crystal & case & functional & remark & result \\
\hline
clean MgO(100) & surface Mg atom (bonded to 5 O, and to N of the adsorbate; 0.1 Å above the adsorbate-free surface's top heavy atom; one of 2 alike) beside intact adsorbed SiH2(NEt2)2, 0.57 nm⁻² coverage & PBEsol ΔSCF on r2SCAN+rVV10 geometries & its lab check passed, but had no case like this; its calibration, in a metal, may not carry over & Mg 2p3/2 BE (vs. E$_{vac}$ of the adsorbate-free surface, one-point calibration to experiment) 53.56 eV \\
clean NiAl(110) & Mg atom (bonded to 5 C, and to 2 Ni and Al of the surface) of adsorbed MgCp2 (with a ligand detached from its metal), 1.08 nm⁻² coverage & RPBE ΔSCF on r2SCAN+rVV10 geometries & its lab check passed, but had no case like this; partly dissociated, with a bond stretched by over 18%; its calibration, in a metal, may not carry over & E$_{B}$(Mg 2p3/2) (E$_{F}$ = 0, calibrated to one experimental line) 50.37 eV \\
(0001) face of beta-Si$_{3}$N$_{4}$ bearing 6.0 OH and 6.0 NH species per square nanometre & Mg atom (bonded to 10 C, and to O of the surface) of intact adsorbed MgCp2, 0.67 nm⁻² coverage & HSE06 ΔSCF on r2SCAN+rVV10 geometries & its lab check passed, but had no case like this; the surface is metastable, as it has a lower form; its calibration, in a metal, may not carry over & Mg 2p3/2 BE (vs. E$_{vac}$ of the adsorbate-free surface, one-point calibration to experiment) 56.44 eV \\